First-principles data

- clean (110) surface of RuAl, surface Ru atom (bonded to 6 Al and 4 Ru, and to Cl of the adsorbate; 0.2 Å above the adsorbate-free surface's top heavy atom; one of 3 alike) beside intact adsorbed SnCl4, 1.00 nm⁻² coverage: r2SCAN ΔSCF on r2SCAN+rVV10 geometries (remark: its lab check passed, but had no case like this; partly dissociated, with a bond stretched by over 18%; at best metastable, as a reacted form is lower) EB(Ru 3d5/2) − EB(substrate Ru 3d5/2) 0.17 eV, Ru 3d5/2 CLS in the initial-state approximation, relative to the substrate peak 0.30 eV, final-state component of the Ru 3d5/2 CLS (referenced to the substrate line) -0.13 eV